Simulation summary

Within r²SCAN+U, triclinic Mg₃Fe₂O₅ (P1̄, no. 2) is found to have a [101̄] hole mass of 4.8 m_e.
Within r²SCAN, monoclinic Hf₃AuGa₃ (C2/m, no. 12) is found to have an average QTAIM charge of Hf of 1.45 e, an average QTAIM charge of Au of -1.52 e and an average QTAIM charge of Ga of -0.94 e.
K5La4Si4O16F (I-4) was studied in r²SCAN, where its electron effective mass for density of states calculations equals 24 m_e, its conduction band effective density of states Nc at 300 K equals 3e+21 cm⁻³, its energy of the next conduction band above the lowest one equals 0.03 eV, its hole effective mass mh* equals 11 m_e, its density of states effective mass of holes equals 14 m_e and its valence band effective density of states Nv at 300 K equals 1.3e+21 cm⁻³.
hexagonal Co₂AsTe₂ (P6₃/mmc, no. 194) was studied in HSE06, where its calculated band gap in the presence of spin-orbit coupling equals 0.00 eV.
orthorhombic Na₂LiCdBr₅ (Cmc2₁, no. 36) was studied in r²SCAN+rVV10, where its shortest Li–Br distance equals 2.45 Å, its shortest Cd–Br distance equals 2.71 Å and its shortest Na–Br distance equals 2.95 Å.
Within r²SCAN, cubic Yb₄Os₇Ge₆ (Im3̄m, no. 229) is found to have a bulk modulus B of 178 GPa.
Within r²SCAN+rVV10, monoclinic CsLiPaTe₃ (P2₁/m, no. 11) is found to have a distance to the convex hull of 5 meV/atom, a cohesive energy per atom of 4.02 eV atom⁻¹, a ρ of 5.42 g/cm^3 and a ΔEf with SOC of -1.217 eV atom⁻¹.
tetragonal FrEuCl₃ (I4/mcm, no. 140) was studied in r²SCAN+rVV10, where its basal-plane hole effective mass equals 15 m_e and its m*h,∥c equals 18 m_e.
orthorhombic Sc₃ZrP₄ (Cmmm, no. 65) was studied in r²SCAN, where its resistivity × MFP, worst axis equals 21.9 ×10⁻¹⁶ Ω m².
Within r²SCAN+U+rVV10, K2VBr2Cl4 (I4/m) is found to have a valence band edge splitting ΔEv between spin channels of 0.20 eV and an absolute difference between majority- and minority-spin CBM energies of 0.84 eV.
Sc2Hf2Zr (R-3m) was studied in r²SCAN, where its formation enthalpy equals 0.1 eV atom⁻¹.
tetragonal ZrNbO₄ (I4₁md, no. 109) was studied in r²SCAN, where its magnetisation μ0M equals 0.16 T and its spin polarisation P(EF) equals 100 %.
Within r²SCAN, tetragonal Th₂In (I4/mcm, no. 140) is found to have an Im ε_inter at ħω = 3 eV of 8.9 and an Im ε_inter at ħω = 5 eV of 5.2.
triclinic C₁₂H₁₆O₂ (P1̄, no. 2) was studied in r²SCAN+rVV10 shifted to the HSE06 gap, where its E_onset (direct absorption, α = 1/μm) equals 5.54 eV, its calculated absorption onset energy minus bandgap equals 0.68 eV, its E_onset (direct absorption, α = 10/μm) equals 6.81 eV, its direct-transition absorption coefficient α(589 nm) equals 0.00 per μm and its ideal solar cell efficiency for a 0.5 μm thick absorber with direct absorption only equals 0.0 %.
monoclinic Ba₂CoTiO₆ (C2/m, no. 12) was studied in r²SCAN+U, where its energy separation to the next valence band of the same spin equals 0.01 eV.
orthorhombic CaRhIr (Imma, no. 74) was studied in r²SCAN, where its Im ε_inter at ħω = 3 eV equals 10 and its Im ε_inter at ħω = 5 eV equals 5.4.
Within r²SCAN, cubic RhPdCuGa (F4̄3m, no. 216) is found to have an Im ε_inter at ħω = 3 eV of 11 and an Im ε_inter at ħω = 5 eV of 5.3.
Within r²SCAN, L12 Mg₃In (Pm3̄m, no. 221) is found to have a bulk modulus B of 45 GPa.
Within r²SCAN, Ba2BN2F (Pnma) is found to have a Pugh's ratio B/G of 3.88, a longitudinal sound velocity of 4.19 km/s, a shear wave velocity of 1.83 km/s, an average acoustic velocity of 2.07 km/s, a Debye temp. of 229 K and a κph,min of 0.60 W/m-K.
Within r²SCAN, cubic TaSn (P2₁3, no. 198) is found to have a calculated band gap in the presence of spin-orbit coupling of 0.00 eV.
hexagonal Ba₅Zn₅In (P6̄m2, no. 187) was studied in r²SCAN, where its real dielectric function ε1(633 nm) equals -5.0 and its imaginary permittivity ε″ at 633 nm equals 12.
Within r²SCAN, cubic perovskite BaNbO₃ (Pm3̄m, no. 221) is found to have a n(Ba 5p) per atom summed over filled states of 5.9, a Ba 5p-band center vs. EF (occupied states) of -14.02 eV, a n(Nb 4d) per atom summed over filled states of 2.9, a Nb 4d-band center vs. EF (occupied states) of -5.11 eV, a n(O 2p) per atom summed over filled states of 5.0 and an O 2p-band center vs. EF (occupied states) of -5.72 eV.
orthorhombic YCu₆Al₅ (Fddd, no. 70) was studied in r²SCAN, where its width of the hyperbolic region equals 0.00 eV and its average imaginary part of the interband relative permittivity (800–2500 nm) equals 45.
rhombohedral CaMgAsCl (R3̄m, no. 166) was studied in r²SCAN+rVV10 shifted to the HSE06 gap, where its real part of the refractive index at 589 nm with the electric field perpendicular to c equals 2.52 and its RI at 589 nm (along c) equals 2.46.